compound, system, functional, remark, result
"fluorinated monoclinic ZrO2(001), with 7.5 bridging F per nm²", "etch step *ZrF2 + *O + HF(g) + H2O(g) → *ZrF2-F + *O-H + H2O(g) (HF splitting its H-F bond over ZrF2 and O, with H2O as the proton's relay), periodic slab with a lateral area of 1.07 nm²", HSE06-D3(BJ)//r²SCAN+rVV10, not checked against measurements; no saddle was found; the barrier from the intact adsorbed state is unknown, "overall barrier (largest rise from any state to a later one, desorption included) 0.63 eV"
cubic cadmium telluride, "palladium atom occupying a cadmium lattice site (Pd(Cd)), spin magnetic moments of 2 and 1 μB in charge states 0 and -1, respectively", DD-r²SCAN, such values missed their lab check, emission width at 0 K (hole capture at charge -1) 0.09 eV